{"formula": "Tl2CeAg2S4", "sg": "No. 12", "xc": "r2SCAN+rVV10", "elastic stiffness constant C46 [GPa]": 3.7}
{"formula": "BaSrBiSbO6", "sg": "F-43m", "xc": "r2SCAN meta-GGA", "theoretical density [g/cc]": 6.99}
{"formula": "CsUBr5", "sg": "No. 15", "xc": "r2SCAN+U", "cell volume per atom [Å^3/atom]": 40.5}
{"formula": "Sr2NiRh4Sn3", "sg": "No. 115", "xc": "r2SCAN meta-GGA", "magnitude of the Ni quadrupole coupling constant [MHz]": 4.17, "maximum nickel nuclear quadrupole resonance (NQR) frequency [MHz]": 2.09}
{"formula": "LaScO2Se", "sg": "Cmcm", "xc": "r2SCAN meta-GGA", "remark": "elastically unstable", "theoretical density [g/cc]": 5.41}
{"formula": "double perovskite Ca2LaRuO6", "xc": "r2SCAN meta-GGA", "mean Ca Bader volume [Å^3]": 12.1, "mean La Bader volume [Å^3]": 18.2, "mean Ru Bader volume [Å^3]": 9.9, "mean O Bader volume [Å^3]": 14.0}
{"formula": "Rh2Pt2Zn", "sg": "No. 12", "xc": "HSE06 hybrid DFT", "calculated band gap [eV]": 0.00}
{"formula": "PbCdF6", "sg": "R-3", "xc": "r2SCAN meta-GGA", "basal-plane hole effective mass [mₑ]": 2.8, "hole effective mass along the c axis [mₑ]": 1.7}
{"formula": "TlCaLaBr6", "sg": "P-31c", "xc": "r2SCAN shifted to the HSE06 gap + spin-orbit coupling", "direct absorption onset at α = 1 μm⁻¹ [eV]": 4.85, "calculated absorption onset relative to the band gap [eV]": 0.43, "direct absorption onset at α = 10 μm⁻¹ [eV]": 5.20, "direct absorption coefficient at 589 nm [per μm]": 0.00, "ideal solar cell efficiency for a 0.5 μm thick absorber with direct absorption only [%]": 0.0}
{"formula": "Mg2Co5NiB2", "sg": "No. 127", "xc": "r2SCAN meta-GGA", "Co 3d PDOS at EF (states/eV/Co atom)": 0.65, "Ni 3d PDOS at EF (states/eV/Ni atom)": 1.23, "B 2p PDOS at EF (states/eV/B atom)": 0.18}
{"formula": "AsP2BrO8", "sg": "No. 12", "xc": "r2SCAN meta-GGA", "energy separation between the two highest valence bands [eV]": 0.11}
{"formula": "TlCdVCl6", "sg": "No. 15", "xc": "r2SCAN+U+rVV10", "net magnetic moment μ [μB/atom]": 0.00}
{"formula": "CsFePdF6", "sg": "No. 149", "xc": "HSE06 hybrid DFT", "magnitude of the largest Fe magnetic moment within atomic spheres [μB]": 4.13, "magnitude of the largest Pd magnetic moment within atomic spheres [μB]": 1.47}
{"formula": "Hf2Co2Si", "sg": "No. 65", "xc": "r2SCAN meta-GGA", "elastic stiffness constant C44 [GPa]": 36.4, "elastic stiffness constant C55 [GPa]": 74.7, "elastic stiffness constant C66 [GPa]": 75.3}
{"formula": "Li4AuTl3", "sg": "No. 123", "xc": "r2SCAN meta-GGA", "λ_dip (reflectance) [nm]": 580, "reflectivity at the dip wavelength [%]": 78}
{"formula": "Mg6In5", "sg": "No. 65", "xc": "r2SCAN meta-GGA", "Bader partial charge averaged over Mg sites [e]": 1.37, "Bader partial charge averaged over In sites [e]": -1.64}